First-principles data

compound & symmetry & system & functional & remark & result \\
\hline
fluorinated monoclinic HfO2(-111), with 18.3 F per nm² & - & O atom (bonded to O and 3 Hf of the surface) of adsorbed atomic O, coverage 0.76 per nm² & r²SCAN on r²SCAN+rVV10 geometries & the surface is metastable, as it has a lower form; a bond of the surface opens & atoms-in-molecules (AIM) charge on O in the ground state -0.66 e \\
α-Al$_2$O$_3$ (0001) (hydroxylated, bridging OH: 15.3 nm⁻²) & - & surface O atom (bonded to 2 Al, and to Al of the adsorbate; level with the adsorbate-free surface's top heavy atom) beside the adsorbed product of the step O-AlMeCl* + O3 → O-AlCl(OOOMe)* (earlier: AlMe2Cl monomer binds at O-H and loses Me as CH4), coverage 0.73 per nm² & r²SCAN on r²SCAN+rVV10 geometries & the product may have lower forms & atoms-in-molecules (AIM) charge on O in the ground state -1.65 e; q$_{Bader}$(O) with the core hole (hole charge included) -0.92 e \\
monoclinic zirconium(IV) oxide & P2$_1$/c & V$_{Zr}$–Cl$_{O}$ pair, charge -1, on the O site with 3 Zr at 2.05 to 2.16 Å & r²SCAN & - & atoms-in-molecules (AIM) charge of one oxygen atom 2.0 Å from the defect's center -0.92 e; average Bader charge of 2 O atoms 2.6 Å from the defect center -1.25 e; atoms-in-molecules (AIM) charge of one zirconium atom 2.7 Å from the defect's center 2.60 e; atoms-in-molecules (AIM) charge of one oxygen atom 2.8 Å from the defect's center -1.28 e; atoms-in-molecules (AIM) charge of one oxygen atom 3.1 Å from the defect's center -1.31 e; atoms-in-molecules (AIM) charge of one zirconium atom 3.2 Å from the defect's center 2.61 e \\
(101)-oriented α-cristobalite SiO$_2$ with a single-silanol surface concentration of 4.9 × 10¹⁴ cm⁻² & - & surface O atom (bonded to H and Si, and to Zr of the adsorbate; level with the adsorbate-free surface's top heavy atom) beside the adsorbed product of the step O-Zr(NEtMe)3* + NH3 → O-Zr(NH2)(NEtMe)2* + HNEtMe (earlier: Zr(NEtMe)4 binds at O-H and loses NEtMe as HNEtMe), coverage 0.61 per nm² & r²SCAN on r²SCAN+rVV10 geometries & the product may have lower forms & atoms-in-molecules (AIM) charge on O in the ground state -1.52 e; q$_{Bader}$(O) with the core hole (hole charge included) -1.05 e \\